compound  symmetry  theory  result
C₁₁H₁₂N₄O₈Zn₂  P1̄  r2SCAN+rVV10 shifted to the HSE06 gap  refractive index n for 589 nm light polarised at 37° to the c axis 1.57; index of refraction at 46° to the a-axis for a wavelength of 589 nm 1.85; n(589 nm) at 10° from the b axis 1.94
MgNi₂(SeO₃)₂Cl₂  C2/m  r2SCAN+U  magnetic moment 0.0 μ_B/atom
Sc₄MgAgAl₂  R3̄m  r²SCAN  N_3d(EF) of Sc in states/(eV·Sc atom) 1.17; N_4d(EF) of Ag in states/(eV·Ag atom) 0.14; N_3p(EF) of Al in states/(eV·Al atom) 0.097
Sc₃RhGa₃Si₂  P6̄2m  r²SCAN  average interband ε₂ between 800 and 2500 nm 20
AgMnPaS4  Imma  r²SCAN  electron effective mass along a 2.9 mₑ; electron effective mass along [010] 3.2 mₑ; electron effective mass along [001] 6.2 mₑ
Ac₄Cu₃GaO₁₂  Im3̄m  r²SCAN  formation energy per atom -2.4 eV per atom
In₃Se₄  R3̄m  r2SCAN+rVV10  interband contribution to ε2 at 3 eV 7.7; interband contribution to ε2 at 5 eV 9.4
C₁₁H₁₀N₂O  Cc  r2SCAN+rVV10  distance to the convex hull 262 meV atom⁻¹; cohesive energy per atom 5.05 eV per atom; density 1.49 g/cm3
Sr₂ZnNbO₆  C2/m  r²SCAN  magnetization 0.093 T; spin polarization at the Fermi level -89 %
BaSc₂Te₄  Pnma  r2SCAN+rVV10  elastic modulus c44 32.8 GPa; elastic modulus c55 23.2 GPa; elastic modulus c66 27.6 GPa
Ti6VSb  Amm2  r²SCAN  per-atom electron population of the occupied Sb(5p) states 3.8; occupied Sb 5p band center relative to the Fermi level -4.18 eV
SrCaMg₄Pt₂  Amm2  r²SCAN  Bader partial charge averaged over Sr sites 1.27 e; Bader partial charge averaged over Ca sites 1.35 e; Bader partial charge averaged over Mg sites 1.08 e; Bader partial charge averaged over Pt sites -3.47 e